{"compound": "A-type La2O3", "system": "Mn_La defect, charge -1, spin 5/2, about C3v symmetry, nucleus: La with 7 O at 2.39 to 2.73 Å, 5.83 Å from the atom with the most spin, mean of 3 alike", "method": "DD-PBE0 on HSE06 geometries", "remark": "hardly checked against measurements for such a metal; the isotropic part lacks core polarization", "isotropic hyperfine constant a_iso of ¹³⁹La [MHz]": 0.37, "axial component T of the ¹³⁹La A-tensor (A∥ = a_iso + 2T) [MHz]": 0.11}